Calculated properties

With r2SCAN meta-GGA, we obtain for a Si_C-H_i pair in diamond (carbon) (net spin 1 μB at charge 0 and 0 μB at charge -1, in a metastable form at charge 0) (remark: the pair isn't bound at some charges; such values missed their lab check) a FWHM at 0 K of the luminescence from electron capture by a centre of charge 0 of 0.37 eV and an emission FWHM at 0 K for hole capture in charge state -1 of 0.40 eV.
With DD-r2SCAN, we obtain for a S_As-V_Ga pair in cubic gallium arsenide (net spin 1 μB at charge -1 and 0 μB at charge -2) (remark: such values missed their lab check) a FWHM at 0 K of the luminescence from electron capture by a centre of charge -1 of 0.12 eV and an emission FWHM at 0 K for hole capture in charge state -2 of 0.09 eV.
Calculations on As_Al in alpha-alumina (R-3c) (net spin 1 μB at charge -1 and 0 μB at charge -2) with DD-r2SCAN (remark: such values missed their lab check) yield a FWHM at 0 K of the luminescence from electron capture by a centre of charge -1 of 0.65 eV and an emission FWHM at 0 K for hole capture in charge state -2 of 0.69 eV.
With HISS, we obtain for a C_O-H_i pair in HZO (HfZrO4) (Pc) (on the O site with 2 Hf + 2 Zr neighbours at a mean 2.19 Å, net spin 1 μB at charge 0 and 0 μB at charge -1, in a metastable form at charge 0) (remark: one charge is never the lowest (negative U); such values missed their lab check) a FWHM at 0 K of the luminescence from electron capture by a centre of charge 0 of 0.53 eV.